When S2 Se2 Sn1 W1 (P-6m2, no. 187) is calculated with PBE+D3(BJ), the formation energy from the elements is -0.35 eV per atom.

When HT-clinoenstatite MgSiO$_3$ is calculated with GGA-PBE, the formation energy from the elements is -2.78 eV per atom. Experiment gives MgSiO3 (I) a formation enthalpy of -1548.9 kJ/mol (298.15 K, HF solution calorimetry).

When Fe4 Ni1 (Fmmm, no. 69) is calculated with GGA-PBE (remark: doubtful: it includes the strain energy of another functional's geometry), the formation energy from the elements is 0.03 eV per atom.

When Al1 In1 Se3 (R-3c, no. 167) is calculated with GGA-PBE, the formation energy from the elements is -0.51 eV per atom.

We ran r²SCAN on Cu2 Ga1 O4 Sc1 (P-3m1, no. 164) and found that its formation energy from the elements is -2.02 eV per atom.

We ran r²SCAN on Sr2HfSnO6 (P4/mmm) (remark: doubtful: it includes the strain energy of another functional's geometry) and found that its formation energy from the elements is -3.12 eV per atom.

We ran GGA-PBE on Ag2 Au1 In3 (Amm2, no. 38) (remark: doubtful: it includes the strain energy of another functional's geometry) and found that its formation energy from the elements is 0.05 eV per atom.

We ran GGA-PBE on Fe1 Ni1 O3 (R32, no. 155) and found that its formation energy from the elements is -0.99 eV per atom.

We ran PET-OMat-S (machine-learned potential) on N4 Ta1 V3 (R-3m, no. 166) and found that its formation energy from the elements is -1.00 eV per atom.

When Li2 Nb1 O6 Ta1 (C2, no. 5) is calculated with GGA-PBE (remark: doubtful: it includes the strain energy of another functional's geometry), the formation energy from the elements is -2.65 eV per atom.

When HfGeSi2O8 (P2/m) is calculated with GGA-PBE, the formation energy from the elements is -2.49 eV per atom.

We ran SevenNet-l3i5 (machine-learned potential) on TaWN2 (P-3m1) and found that its formation energy from the elements is -0.50 eV per atom.

When ordered Hf$_{0.5}$Zr$_{0.5}$N (P-3m1, no. 164) is calculated with GGA-PBEsol, the formation energy from the elements is -1.94 eV per atom.

We ran WC on Cu3 Na1 O2 (R-3m, no. 166) and found that its formation energy from the elements is -0.61 eV per atom.

We ran GGA-PBEsol on Sr2ZrTiO6 (I4/m) and found that its formation energy from the elements is -3.34 eV per atom.

When MoTi3NbN5 (I4mm) is calculated with rev-vdW-DF2 (remark: doubtful: it includes the strain energy of another functional's geometry), the formation energy from the elements is -1.45 eV per atom.

When Hf2ZrNbSe8 (P-4m2) is calculated with GGA-PBE, the formation energy from the elements is -0.89 eV per atom.

When LiZnB2 (P-6m2) is calculated with SevenNet-l3i5 (machine-learned potential), the formation energy from the elements is 0.07 eV per atom.

We ran GGA-PBE on ZrTiS4 (R-3m) (remark: doubtful: it includes the strain energy of another functional's geometry) and found that its formation energy from the elements is -1.16 eV per atom.

We ran PBE+U on SnNiC2O6 (R-3) and found that its formation energy from the elements is -1.69 eV per atom.

When Cu2 O4 Sn1 (Fd-3m, no. 227) is calculated with GGA-PBEsol, the formation energy from the elements is -0.86 eV per atom.

We ran PET-OMat-S (machine-learned potential) on C7 Sn1 (Cm, no. 8) and found that its formation energy from the elements is 0.69 eV per atom.

When SrHf7 (Pmm2) is calculated with GGA-PBE, the formation energy from the elements is 0.28 eV per atom.

When ZnGeN2 (R3m) is calculated with PET-MAD-S 1.6 (machine-learned potential), the formation energy from the elements is -0.19 eV per atom.